Crystal  Space group  Case  Theory  Remark  Formation enthalpy [eV]
Sr2CaP4  Cc  neutral Ca vacancy, pure-element reservoirs, 28-atom supercell  MACE-MPA-0+D3(BJ) (machine-learned potential)  -  3.40
NbCo7  Fm-3m  neutral Nb vacancy, supercell size: 32 atoms, chemical potential limit: Nb-rich  r2SCAN  -  0.96
SnSi4C2Ge3  Cm  neutral C on the Si site (next to 1 C), pure-element reservoirs, 30-atom supercell  LDA  doubtful: it includes the strain energy of another functional's geometry  2.33
YLuO3  R3c  neutral Y on the Lu site, pure-element reservoirs, 30-atom supercell  HSE06  -  -0.07
Al5PAs2Sb2  R3m  neutral Cu at an interstitial site, pure-element reservoirs, 40-atom supercell  r²SCAN+D3(BJ)  -  1.67
InGa3Se2S2  P-3m1  neutral In vacancy, pure-element reservoirs, 48-atom supercell  HSE06+D3(BJ)  doubtful: it includes the strain energy of another functional's geometry  3.37
Cu14AlSn  Amm2  neutral B at an interstitial site, pure-element reservoirs, 48-atom supercell  vdW-DF2  doubtful: it includes the strain energy of another functional's geometry  2.77
Ba2Ti5O9  P4/mmm  neutral H at an interstitial site, pure-element reservoirs, 32-atom supercell  r²SCAN+D3(BJ)-ATM  -  -0.82
Al7P6As  Imm2  neutral P vacancy (site 1 of 3), pure-element reservoirs, 28-atom supercell  SevenNet-0 (machine-learned potential)  -  3.69
Mg3Cd2Zn3O8  P3m1  neutral O vacancy (site 6 of 8), pure-element reservoirs, 64-atom supercell  PBEsol  -  3.97
CuGa4AlTe8  P-42m  neutral native Te interstitial, pure-element reservoirs, 28-atom supercell  vdW-DF3-opt2  doubtful: it includes the strain energy of another functional's geometry  2.10
Mg6Ga5Al  Immm  neutral Ga vacancy (site 1 of 3), 36-atom cell, from the pure elements  HSE06  doubtful: it includes the strain energy of another functional's geometry  0.70